formula & symmetry & case & functional & remark & result & experiment \\
\hline
trigonal SnZn₂SbAsTe & P3m1 & - & r²SCAN+rVV10 & - & modulus of elasticity in shear 23 GPa; modulus of elasticity 61 GPa & - \\
orthorhombic GaAuBaSe₃ & Fdd2 & - & r²SCAN+rVV10 & - & E_f -1.1 eV atom⁻¹ & - \\
monoclinic HfNiCuO₄ & P2/c & - & r²SCAN+U & - & E_f -2.2 eV atom⁻¹ & - \\
monoclinic NiCuLa₂O₅ & C2/m & - & r²SCAN+U & - & largest local moment 1.59 Bohr magnetons; J_s 0.00 T; energy gain of the FM state over the most stable alternative spin configuration -81.1 meV per magnetic atom & - \\
cubic Ta₃AlN₆ & Ia3̄ & - & r²SCAN+rVV10 & - & calculated band gap 0.5 eV & - \\
rhombohedral ZnGeSiO₅ & R3m & - & r2SCAN & - & cell volume per atom 13 Å^3/atom & - \\
triclinic Fe₂O₃ & P1̄ & - & r²SCAN+U & - & incompressibility 172 GPa & Fe2O3 (hematite, R-3c): bulk modulus 225 GPa (isothermal) \\
tetragonal Sn₂ZnAgTa₂TiGe & P4/m & - & r2SCAN & - & largest local moment 0.45 Bohr magnetons; J_s 0.00 T; absolute value of the spin polarization at E_F 0.00 %; energy gain of the FM state over the most stable alternative spin configuration -14 meV per magnetic atom & - \\
cubic GaMn₂Li & Fm3̄m & - & r2SCAN & - & modulus of elasticity in shear 55.4 GPa; modulus of elasticity 132 GPa & - \\
BeGaSiP3 & C2 & - & r²SCAN+rVV10 & - & density ρ 3.12 g/cm^3; decomposition energy ΔE_d (compound minus competing phases) 10 meV/atom; cohesive energy per atom 4.19 eV atom⁻¹ & - \\
tetragonal Al₅Mn₂ & P4/mbm & (211)-oriented surface & r2SCAN & - & surface energy per unit area 1.4 J/m² & - \\
orthorhombic Be₃SiO₄ & C222 & - & r2SCAN & - & incompressibility 165 GPa & - \\
orthorhombic RbCs₂I₂ & Cmcm & - & rev-vdW-DF2 & - & E_f -1.2 eV atom⁻¹ & - \\
ZrRuSb & F-43m & (100) surface & r2SCAN & - & work function 3.6 eV & - \\
rhombohedral SnCaN₂ & R3̄m & - & r2SCAN & - & modulus of elasticity in shear 103 GPa; modulus of elasticity 255 GPa & - \\
monoclinic CuCeSe₂ & P2₁/c & - & r2SCAN & - & incompressibility 64 GPa & - \\
hexagonal SbO₂ & P6̄m2 & (112̄2)-oriented surface & r2SCAN & - & surface energy per unit area 0.4 J/m² & - \\
r-BS & R3̄m & - & r²SCAN+rVV10 & - & density ρ 2.59 g/cm^3; decomposition energy ΔE_d (compound minus competing phases) -43 meV/atom; cohesive energy per atom 5.18 eV atom⁻¹ & - \\
monoclinic IrAu₂O₃ & C2/m & - & r2SCAN & - & largest local moment 0.44 Bohr magnetons; J_s 0.00 T; absolute value of the spin polarization at E_F 0.00 %; energy gain of the FM state over the most stable alternative spin configuration -42 meV per magnetic atom & - \\
orthorhombic RhInSrO₄ & Pnma & - & r2SCAN & - & cell volume per atom 12 Å^3/atom & - \\
monoclinic GaNaH₄ & P2₁/c & - & r²SCANh & the crystal is unstable & ΔE for H₂ release -0.80 eV per molecule & - \\
CoCrZrO5 & P21/c & - & r²SCAN+U & - & E_f -2.5 eV atom⁻¹ & - \\
CsCuMoS4 & I-4 & - & r2SCAN & - & modulus of elasticity in shear 11 GPa; modulus of elasticity 28 GPa & - \\
Ge3MoO6 & Ia-3 & - & r²SCAN+U & - & largest local moment 1.84 Bohr magnetons; J_s 0.00 T; energy gain of the FM state over the most stable alternative spin configuration -4 meV per magnetic atom & - \\